transition-state theory on ωB97M-V//r2SCAN+rVV10 run on amorphous SiO2 with 4.1×10¹⁴ OH/cm², dimethylbis(methylcyclopentadienyl)hafnium adsorbed on a full inhibitor layer of bis(dimethylamino)dimethylsilane (bound by SiMe2(NMe2)2 + H* → SiC4H12N* + C2H7N; 2.1 per nm²), 1.45 nm² cell, gas at 10 Pa (remark: not checked against measurements; one patch of a glass that a learned potential made; the slab has a lower form; with estimated vibrations) finished: log10 of the equilibrium fractional coverage by the intact molecule at 250 °C, ignoring reactions = -5.6
transition-state theory on rev-vdW-DF2//r2SCAN+rVV10 run on amorphous Si3N4 with 4.3 NH2 and 4.3 NH per 100 Å² of surface, tris(acetylacetonato)ruthenium adsorbed on a full inhibitor layer of acetic acid (bound by AcOH + NH2* → C2H3O2* + NH3; 4.3 per nm²), 1.16 nm² cell, gas at 10 Pa (remark: not checked against measurements; crowded by its periodic images; one patch of a glass that a learned potential made; the slab has a lower form; with estimated vibrations) finished: log10 of the equilibrium fractional coverage by the intact molecule at 250 °C, ignoring reactions = -7.9
transition-state theory on r2SCAN+rVV10 run on pristine W(110), bis(ethylcyclopentadienyl)ruthenium adsorbed on a full inhibitor layer of bis(dimethylamino)dimethylsilane (bound by SiMe2(NMe2)2 → SiC4H12N* + C2H6N*; 1.3 per nm²), less one molecule per cell,, 1.48 nm² cell, gas at 10 Pa (remark: not checked against measurements; with estimated vibrations) finished: log10 of the equilibrium fractional coverage by the intact molecule at 250 °C, ignoring reactions = 0.0